formula, case, theory, remark, segregation energy from a substitutional site in bulk WSi2 (negative if bound) (most stable site) [eV]
"Si-site Mg at the commensurate tetragonal WSi2(110)/TiN(111) heterointerface, Ti-terminated on the TiN side", "interfacial solute density of one atom per 0.71 nm², 4:9 surface cells in coincidence at 0.2°, TiN side strained by 1.2% and 0.4%", DFT (PBEsol), "not checked against measurements; an idealized interface, with no sites tried inside the TiN", 0.09
substitutional W on Si sites at the (103)[010] symmetric tilt grain boundary of C11b-WSi2, interface area per antisite atom A = 1.00 nm², r2SCAN meta-GGA, not checked against measurements, -1.80